Calculated properties

gas-phase formation of TiBrI$_3$ and HBr from TiBr$_2$I$_2$ and HI by protonolysis; transition-state theory with Eckart tunneling on r²SCAN-D4//ωB97X-D3(BJ) (remark: the same calculation in ωB97M-V missed its lab check on rates); log10 of the high-pressure-limit rate constant (cm³ molecule⁻¹ s⁻¹) at 100 °C -20.7; log10 of the high-pressure-limit rate constant (cm³ molecule⁻¹ s⁻¹) at 200 °C -19.1; log10 of the high-pressure-limit rate constant (cm³ molecule⁻¹ s⁻¹) at 300 °C -18.0; log10 of the high-pressure-limit rate constant (cm³ molecule⁻¹ s⁻¹) at 400 °C -17.2
gas-phase formation of TaBrI$_4$ and HI from TaI$_5$ and HBr by protonolysis; transition-state theory with Eckart tunneling on r²SCAN-D4//ωB97X-D3(BJ) (remark: the same calculation in ωB97M-V missed its lab check on rates); log10 of the high-pressure-limit rate constant (cm³ molecule⁻¹ s⁻¹) at 100 °C -14.4; log10 of the high-pressure-limit rate constant (cm³ molecule⁻¹ s⁻¹) at 200 °C -14.2; log10 of the high-pressure-limit rate constant (cm³ molecule⁻¹ s⁻¹) at 300 °C -14.0; log10 of the high-pressure-limit rate constant (cm³ molecule⁻¹ s⁻¹) at 400 °C -13.8
gas-phase formation of In(CH$_3$O)$_2$(CH$_3$) and CH$_4$ from In(CH$_3$O)(CH$_3$)$_2$ and CH$_3$OH by protonolysis; transition-state theory with Eckart tunneling on ωB97M-V//ωB97X-D3(BJ) (remark: this method missed its lab check on rates); log10 of the high-pressure-limit rate constant (cm³ molecule⁻¹ s⁻¹) at 100 °C -21.9; log10 of the high-pressure-limit rate constant (cm³ molecule⁻¹ s⁻¹) at 200 °C -20.4; log10 of the high-pressure-limit rate constant (cm³ molecule⁻¹ s⁻¹) at 300 °C -19.4; log10 of the high-pressure-limit rate constant (cm³ molecule⁻¹ s⁻¹) at 400 °C -18.6
gas-phase formation of Ta(NH$_2$)$_3$I$_2$ and HI from Ta(NH$_2$)$_2$I$_3$ and NH$_3$ by protonolysis; transition-state theory with Eckart tunneling on PW6B95-D3(BJ)//ωB97X-D3(BJ) (remark: the same calculation in ωB97M-V missed its lab check on rates); log10 of the high-pressure-limit rate constant (cm³ molecule⁻¹ s⁻¹) at 100 °C -18.4; log10 of the high-pressure-limit rate constant (cm³ molecule⁻¹ s⁻¹) at 200 °C -17.4; log10 of the high-pressure-limit rate constant (cm³ molecule⁻¹ s⁻¹) at 300 °C -16.7; log10 of the high-pressure-limit rate constant (cm³ molecule⁻¹ s⁻¹) at 400 °C -16.1
ligand redistribution TiBr$_4$(g) + GeH$_4$(g) → TiHBr$_3$(g) + GeH$_3$Br(g); transition-state theory with Eckart tunneling on CCSD(T)//ωB97X-D3(BJ) (remark: not checked against measurements; its basis overbinds saddles with such heavy atoms, so the barrier is probably too low); log10 of the high-pressure-limit rate constant (cm³ molecule⁻¹ s⁻¹) at 100 °C -32.3; log10 of the high-pressure-limit rate constant (cm³ molecule⁻¹ s⁻¹) at 200 °C -28.1; log10 of the high-pressure-limit rate constant (cm³ molecule⁻¹ s⁻¹) at 300 °C -25.4; log10 of the high-pressure-limit rate constant (cm³ molecule⁻¹ s⁻¹) at 400 °C -23.4
oxidative addition reaction CuCl + HBr → CuHBrCl in the gas phase; transition-state theory with Eckart tunneling on PBE0-D3(BJ)//ωB97X-D3(BJ) (remark: the same calculation in ωB97M-V missed its lab check on rates; needs a change of spin, so may be far slower; may be far slower at low pressure; a path in another spin may be far faster); log10 of the high-pressure rate constant k$_∞$ (cm³ molecule⁻¹ s⁻¹) on the triplet potential energy surface at T = 100 °C -39.8; log10 of the high-pressure rate constant k$_∞$ (cm³ molecule⁻¹ s⁻¹) on the triplet potential energy surface at T = 200 °C -33.7; log10 of the high-pressure rate constant k$_∞$ (cm³ molecule⁻¹ s⁻¹) on the triplet potential energy surface at T = 300 °C -29.7; log10 of the high-pressure rate constant k$_∞$ (cm³ molecule⁻¹ s⁻¹) on the triplet potential energy surface at T = 400 °C -26.8
ligand redistribution WH(O)F$_3$(g) + BH$_3$(g) → WH$_2$(O)F$_2$(g) + BH$_2$F(g); transition-state theory with Eckart tunneling on r²SCAN-D4//ωB97X-D3(BJ) (remark: not checked against measurements; in ωB97M-V at 300 °C it's limited by collisions, so only an upper bound; overstated, as the saddle lies below the reactants); log10 of the high-pressure-limit rate constant (cm³ molecule⁻¹ s⁻¹) at 100 °C -9.2; log10 of the high-pressure-limit rate constant (cm³ molecule⁻¹ s⁻¹) at 200 °C -9.3; log10 of the high-pressure-limit rate constant (cm³ molecule⁻¹ s⁻¹) at 300 °C -9.6; log10 of the high-pressure-limit rate constant (cm³ molecule⁻¹ s⁻¹) at 400 °C -10.0
ligand redistribution WOF$_4$(g) + SiCl$_4$(g) → WOClF$_3$(g) + SiCl$_3$F(g); transition-state theory with Eckart tunneling on PW6B95-D3(BJ)//ωB97X-D3(BJ) (remark: not checked against measurements; part of the path wasn't followed, so the barrier may be higher); log10 of the high-pressure-limit rate constant (cm³ molecule⁻¹ s⁻¹) at 100 °C -24.6; log10 of the high-pressure-limit rate constant (cm³ molecule⁻¹ s⁻¹) at 200 °C -22.5; log10 of the high-pressure-limit rate constant (cm³ molecule⁻¹ s⁻¹) at 300 °C -21.2; log10 of the high-pressure-limit rate constant (cm³ molecule⁻¹ s⁻¹) at 400 °C -20.2
gas-phase formation of Al(CH$_3$CH$_2$O)(C$_2$H$_5$)$_2$ and C$_2$H$_6$ from Al(C$_2$H$_5$)$_3$ and CH$_3$CH$_2$OH by protonolysis; transition-state theory with Eckart tunneling on PW6B95-D3(BJ)//ωB97X-D3(BJ) (remark: the same calculation in ωB97M-V missed its lab check on rates; overstated, as the saddle lies below the reactants); log10 of the high-pressure-limit rate constant (cm³ molecule⁻¹ s⁻¹) at 100 °C -12.2; log10 of the high-pressure-limit rate constant (cm³ molecule⁻¹ s⁻¹) at 200 °C -12.8; log10 of the high-pressure-limit rate constant (cm³ molecule⁻¹ s⁻¹) at 300 °C -13.2; log10 of the high-pressure-limit rate constant (cm³ molecule⁻¹ s⁻¹) at 400 °C -13.5
gas-phase formation of Ga(C$_2$H$_5$)(OH)$_2$ and C$_2$H$_6$ from Ga(C$_2$H$_5$)$_2$(OH) and H$_2$O by protonolysis; transition-state theory with Eckart tunneling on PBE0-D3(BJ)//ωB97X-D3(BJ) (remark: the same calculation in ωB97M-V missed its lab check on rates); log10 of the high-pressure-limit rate constant (cm³ molecule⁻¹ s⁻¹) at 100 °C -19.9; log10 of the high-pressure-limit rate constant (cm³ molecule⁻¹ s⁻¹) at 200 °C -18.6; log10 of the high-pressure-limit rate constant (cm³ molecule⁻¹ s⁻¹) at 300 °C -17.7; log10 of the high-pressure-limit rate constant (cm³ molecule⁻¹ s⁻¹) at 400 °C -17.0
gas-phase formation of Ta(NH$_2$)$_2$I$_3$ and HI from Ta(NH$_2$)I$_4$ and NH$_3$ by protonolysis; transition-state theory with Eckart tunneling on CCSD(T)//ωB97X-D3(BJ) (remark: the same calculation in ωB97M-V missed its lab check on rates; its basis overbinds saddles with such heavy atoms, so the barrier is probably too low); log10 of the high-pressure-limit rate constant (cm³ molecule⁻¹ s⁻¹) at 100 °C -17.2; log10 of the high-pressure-limit rate constant (cm³ molecule⁻¹ s⁻¹) at 200 °C -16.4; log10 of the high-pressure-limit rate constant (cm³ molecule⁻¹ s⁻¹) at 300 °C -15.8; log10 of the high-pressure-limit rate constant (cm³ molecule⁻¹ s⁻¹) at 400 °C -15.4
gas-phase formation of RuBrF4 and HF from RuF5 and HBr by protonolysis; transition-state theory with Eckart tunneling on PW6B95-D3(BJ)//ωB97X-D3(BJ) (remark: the same calculation in ωB97M-V missed its lab check on rates; in ωB97M-V at 300 °C it's limited by collisions, so only an upper bound; overstated, as the saddle lies below the reactants); log10 of the high-pressure-limit rate constant (cm³ molecule⁻¹ s⁻¹) at 100 °C -9.5; log10 of the high-pressure-limit rate constant (cm³ molecule⁻¹ s⁻¹) at 200 °C -9.5; log10 of the high-pressure-limit rate constant (cm³ molecule⁻¹ s⁻¹) at 300 °C -9.5; log10 of the high-pressure-limit rate constant (cm³ molecule⁻¹ s⁻¹) at 400 °C -9.6
gas-phase formation of Rh(PH$_2$)(CO)$_2$ and CH$_3$CHCH$_2$ from Rh(CH$_2$CHCH$_2$)(CO)$_2$ and PH$_3$ by protonolysis; transition-state theory with Eckart tunneling on PW6B95-D3(BJ)//ωB97X-D3(BJ) (remark: the same calculation in ωB97M-V missed its lab check on rates); log10 of the high-pressure-limit rate constant (cm³ molecule⁻¹ s⁻¹) at 100 °C -26.8; log10 of the high-pressure-limit rate constant (cm³ molecule⁻¹ s⁻¹) at 200 °C -24.1; log10 of the high-pressure-limit rate constant (cm³ molecule⁻¹ s⁻¹) at 300 °C -22.2; log10 of the high-pressure-limit rate constant (cm³ molecule⁻¹ s⁻¹) at 400 °C -20.9
the gas-phase ligand exchange SiH2Br2 + SiH4 → SiH3Br + SiH3Br; transition-state theory with Eckart tunneling on ωB97M-V//ωB97X-D3(BJ) (remark: not checked against measurements); log10 of the high-pressure-limit rate constant (cm³ molecule⁻¹ s⁻¹) at 100 °C -37.1; log10 of the high-pressure-limit rate constant (cm³ molecule⁻¹ s⁻¹) at 200 °C -31.9; log10 of the high-pressure-limit rate constant (cm³ molecule⁻¹ s⁻¹) at 300 °C -28.5; log10 of the high-pressure-limit rate constant (cm³ molecule⁻¹ s⁻¹) at 400 °C -26.1